Computed values

At the AM05 level, Sc3RuPd2 [P4/mmm] (remark: doubtful: it includes the strain energy of another functional's geometry) shows a formation energy from the elements of -0.81 eV/atom.
At the r2SCAN level, a neutral native O interstitial in Sr₂BiNbO₆ [R3] (supercell size: 30 atoms) shows an E_onset (α = 10 μm⁻¹) of 3.410 eV, a R at 589 nm of 17.48 %, a refractive index at a wavelength of 589 nm of 2.432, a 589 nm extinction coefficient of 0.104, a refractive index at a wavelength of 193 nm of 2.069 and a 193 nm extinction coefficient of 1.134.
At the LDA level, a N-on-O substitution (site 2 of 5) in SiO₂ [Cmc2₁] (1/16 substitution) shows a calculated widest gap in the density of states around E_F of 4.133 eV and a calculated energy of the lowest unoccupied state relative to the highest occupied state of 0.287 eV. Experimentally, undoped SiO2 (phase not stated) has a band gap of 9.0 eV (300 K).
At the HSE03+SOC level, the (110) surface of BaPdZnSb2 [P4/nmm] (4.8 Å film) shows a calculated E_g of 0.00 eV.
According to MACE-MPA-0 (machine-learned potential), a Te-on-Sb substitution (next to 3 Al and 1 Ga) in Ga₃Al₅As₆Sb₂ [Cm] (1/6 substitution) has a substitution energy E_sub of -0.29 eV.
At the r2SCAN level, the (110) surface of TaCu2Al [P4mm] (9.9 Å film) shows a density of electronic states g(E) within roughly 0.2 eV on either side of the Fermi level of 0.511 states/eV per atom.
According to r2SCAN, the (11-20) surface of ZnInPS [R3m] (8.0 Å film) has a CBM depth below vacuum of 3.73 eV.
At the PBEsol level, a Bi-on-Ge substitution (site 3 of 6) in Ge₆Si₃C [Cm] (1/18 substitution) (remark: doubtful: it relaxed to a cell whose proportions differ from the given one's by over 8%) shows a substitution energy E_sub of 1.76 eV.
At the PBEsol+DMFT level, TaCo₇ [Fm-3m] shows a largest paramagnetic-state d-shell local moment at long times of 0.838 μ_B and a largest unscreened (instantaneous) d-shell local moment of 1.678 μ_B.
According to HISS, a Zr₂AuAg(100) slab [I4/mmm] (slab thickness = 4.2 Å) (remark: doubtful: it includes the strain energy of another functional's geometry) has a γ_surf of 1.42 J/m2.
At the r2SCAN level, Sc6Si2C [Fm-3m] shows a formation energy from the elements of -0.60 eV/atom.
At the PBEsol level, a Ta-on-Ni substitution in BaNiO₃ [P6₃mc] (1/6 substitution) shows a total spin magnetic moment of the cell of 1 μ_B and a largest on-site spin moment of 0.623 μ_B.